DFT results

[HSE06 hybrid DFT] HgGa2TeS3 (space group P1): computed band gap = 2.12 eV